{"formula": "La-doped monoclinic Hf₀.₅Zr₀.₅O₂ (P21/c) with La on 6.25% of cation sites and charge-compensating vacancies on 1.56% of O sites", "case": "epitaxially strained to the (001) plane of the polar phase at -2% biaxial strain, in its own lowest-energy orientation, single Hf₁₅Zr₁₅La₂O₆₃ SQS", "xc": "r2SCAN+rVV10", "effective CN of La": 5.9, "average bond distance of La to its bonded neighbors [angstrom]": 2.346, "effective CN of Hf": 6.6, "average bond distance of Hf to its bonded neighbors [angstrom]": 2.111, "effective CN of Zr": 6.5, "average bond distance of Zr to its bonded neighbors [angstrom]": 2.122}